DFT results

PBEsol+D3(BJ) gives hexagonal ordered Na<sub>0.5</sub>Li<sub>0.5</sub>Te in P6<sub>3</sub>/mmc, hexagonal (remark: doubtful: it includes the strain energy of another functional's geometry) an E<sub>f</sub> of -0.64 eV atom⁻¹.
GGA-PBE predicts that monoclinic Cu<sub>7</sub>InO<sub>4</sub> in C2/m, monoclinic (+0.5% [001] uniaxial strain) has a volume of 14.7 Å³ per atom.
PET-OMat-S (machine-learned potential) predicts that FeCo2NiB4 in Pm has an E<sub>f</sub> of -0.34 eV atom⁻¹.
LDA predicts that trigonal BiGeSb<sub>3</sub>Te<sub>7</sub> in P3m1, trigonal has a stiffness matrix element C44 of 40.12 GPa and a VRH Poisson's ratio of 0.227.